DFT results

We ran r²SCAN+rVV10 on Fr5Sr3PtBi3 (Pmn2_1, no. 31) and found that its incompressibility is 18 GPa.

When the (111) surface of TiP2S6 (Fdd2) is calculated with r2SCAN (remark: may be polar), the E_surf is 0.20 J m⁻².

When Mg2SiO4 (Fddd, no. 70) is calculated with r2SCAN, the E_form is -2.99 eV atom⁻¹. As measured, Mg2SiO4 (Pnma) has a formation enthalpy of -520.53 kcal/mol (298 K).

When BeSeO4 (I-4, no. 82) is calculated with r2SCAN, the cell volume per atom is 12.9 A^3/atom.

We ran r²SCAN+U on VTc2O6 (P4_2/mnm, no. 136) and found that its cell volume per atom is 10.6 A^3/atom.

We ran r²SCAN+rVV10 on CaZrSe3 (Cmcm, no. 63) and found that its density is 5.02 g/cc, its decomposition energy (negative if stable) is 54 meV/atom and its cohesion energy is 5.08 eV atom⁻¹.

We ran r²SCAN+U+rVV10 on Cr2VI6 (Pnnm, no. 58) and found that its magnetic moment per atom is 1.22 μ_B/atom.

We ran r2SCAN on Ba2Ti3Sb4 (Ibam, no. 72) and found that its density is 5.32 g/cc, its decomposition energy (negative if stable) is 96 meV/atom, its cohesion energy is 3.92 eV atom⁻¹ and its DOS(E_F) is 0.19 per eV per atom.

We ran r2SCAN on AlHf2O3 (P21/c) and found that its cell volume per atom is 13.7 A^3/atom.

When Zr3Mo2Co2Si2 (P-6m2, no. 187) is calculated with r2SCAN, the E_form is -0.47 eV atom⁻¹.

We ran r2SCAN on CaNb4Pd2 (P6_3/mmc, no. 194) and found that its cell volume per atom is 19.6 A^3/atom.

When Fe5AgSe2 (P4mm, no. 99) is calculated with r²SCAN+rVV10, the magnetic moment per atom is 1.22 μ_B/atom.

When Tb2Tc2O7 (Fd-3m, no. 227) is calculated with r2SCAN (remark: not an altermagnet, but too close in energy to one to be ranked), the spin polarisation of the current along its most favourable direction is 0.00 %, the maximum altermagnetic splitting ΔE_max is 0.00 eV and the mean altermagnetic band splitting is 0.000 eV.

We ran r²SCAN+rVV10 on CrZn3P4 (C2/m, no. 12) and found that its largest local moment is 2.08 Bohr magnetons, its spontaneous magnetization is 0.00 T, its absolute spin polarisation at the Fermi level is 0.00 % and its magnetic energy difference ΔE = E_other − E_FM (lowest-energy other order) is -28 meV per magnetic atom.

We ran r2SCAN on Cu2ZrRuO6 (P2/m, no. 10) and found that its cell volume per atom is 12.0 A^3/atom.

We ran derived from diffusion Monte Carlo on cohesion (with LDA's fixed nodes) and from the RPA on formation and cohesion (on r²SCAN's orbitals) on Be2AsN3 (Cmc2_1, no. 36) and found that its amount by which the random phase approximation underestimates the cohesive energy is 0.16 eV atom⁻¹.

We ran r²SCAN+U on Ac2FeAlO6 (R32, no. 155) and found that its largest local moment is 3.93 Bohr magnetons, its spontaneous magnetization is 0.00 T and its magnetic energy difference ΔE = E_other − E_FM (lowest-energy other order) is -162 meV per magnetic atom.

We ran r2SCAN on TaPd2Ge3 (P2_12_12_1, no. 19) and found that its density is 10.21 g/cc, its decomposition energy (negative if stable) is 188 meV/atom, its cohesion energy is 4.83 eV atom⁻¹ and its DOS(E_F) is 0.23 per eV per atom.

When Ca2ZrO4 (Pbam) is calculated with HSE06, the computed band-gap energy is 5.47 eV.

When CuO (I41/acd) is calculated with r²SCAN+U+rVV10, the E_form is -0.77 eV atom⁻¹. Experiment gives CuO (C2/c) a formation enthalpy of -157 kJ/mol, or -0.814 eV/atom (298 K).

We ran r²SCAN+rVV10 on Sn3GeTe4 (R3m, no. 160) and found that its density is 6.25 g/cc, its decomposition energy (negative if stable) is 19 meV/atom and its cohesion energy is 3.27 eV atom⁻¹.

When MgZn2P2 (P-3m1, no. 164) is calculated with HSE06, the computed E_g^dir is 2.17 eV.

We ran r²SCAN+U on Cu5Co13O24 (Cm, no. 8) and found that its modulus of rigidity (G) is 88 GPa and its tensile modulus is 231 GPa.

When Ba3YWAs5 (P-1) is calculated with r2SCAN, the cell volume per atom is 32.2 A^3/atom.

We ran r2SCAN on MnFeHfN3 (P3m1) and found that its E_form is -0.84 eV atom⁻¹.

We ran r2SCAN on CdUO4 (Cmmm, no. 65) (nonmagnetic calculation) and found that its incompressibility is 133 GPa.

When Fe3NiB2 (Fmm2) is calculated with r2SCAN, the E_form is -0.23 eV atom⁻¹.

We ran PBEsol on the Zr3O (20-21) surface (P6/mmm, no. 191) and found that its E_surf is 1.98 J m⁻².

We ran r²SCAN+rVV10 on Co3Ga2 (I4/mmm) (remark: the magnetic order is undecided) and found that its largest local moment is 1.75 Bohr magnetons, its spontaneous magnetization is 0.56 T, its absolute spin polarisation at the Fermi level is 58 % and its magnetic energy difference ΔE = E_other − E_FM (lowest-energy other order) is 72 meV per magnetic atom.

We ran r²SCAN+rVV10 on Sc2TiSnO6 (P-3c1) and found that its density is 4.29 g/cc, its decomposition energy (negative if stable) is 30 meV/atom and its cohesion energy is 6.62 eV atom⁻¹.

When Ge2Se5 (C222_1, no. 20) is calculated with r²SCAN+rVV10, the E_form is -0.23 eV atom⁻¹.

When the HgAs2 (103) surface (P4_12_12, no. 92) is calculated with r2SCAN (remark: may be polar), the E_surf is 0.37 J m⁻².